Crystal	System	Theory	Remark	A_iso(¹³C) [MHz]	Anisotropic ¹³C HFC A_aniso (A∥ = A_iso + 2A_aniso) [MHz]
cubic diamond (carbon)	V_C–N_C, charge -2, spin 1/2, about Cs symmetry, nucleus: C with 4 C at 1.49 to 1.55 Å, 1.49 Å from the atom with the most spin, mean of 2 alike	r2SCAN on HSE06 geometries	in a test radical the isotropic part was over 25% off the all-electron value	-16.3	0.85